First-principles data

amorphous InGaZnO4 (cooled at 270 K/ps), O atom (bonded to 2 In, 1 Ga and 1 Zn; to 2 In and 1 Ga without the defect; 4.00 Å from the defect) at interstitial H (charge +1; as a hydroxyl; nearest metals Zn at 2.6 Å, Zn at 2.6 Å, Zn at 2.7 Å, In at 2.9 Å and Ga at 3.1 Å)
functional: LAK on r²SCAN geometries
remark: such values missed their lab check; a learned potential made the glass
¹⁷O quadrupolar coupling constant C_Q: 2.81 MHz